Calculated properties

amorphous Al3O3N, one H2 molecule, at one cell's bottleneck, in a ring of 5 Al, 1 N and 4 O atoms, centred 1.87 Å from the nearest atom of the undisturbed glass, closest contact H to O 2.02 Å / rev-vdW-DF2 on r2SCAN+rVV10 geometries (remark: not checked against measurements; a learned potential made the glass; bonds of the glass change; for the intact gas, which may also react with the glass) / ETS − E_gas for permeation (TS: highest point of the easiest path through the glass, gas: free-gas reference state): 1.70 eV / migration barrier from the lowest-energy site to the highest saddle point on the most favorable path through the glass: 1.05 eV